α-cristobalite SiO2(101) with 4.9 single silanols per nm², N atom (in C16H42N4Zr; bonded to H, 2 C and Zr) of reacted Zr(NEt2)4 (turned into C16H42N4Zr (with H2 from the slab, on O)), coverage 0.61 per nm² by PBEsol ΔSCF on r²SCAN+rVV10 geometries (remark: not checked against measurements; other products may be lower) → core-level N 1s binding-energy shift (relative to N bonded to 2 C and Zr in gaseous Zr(NEt2)4) 2.99 eV